Calculated properties

At the r²SCAN level, GeSiO4 (space group R3) shows a formation energy of -2.4 eV/atom.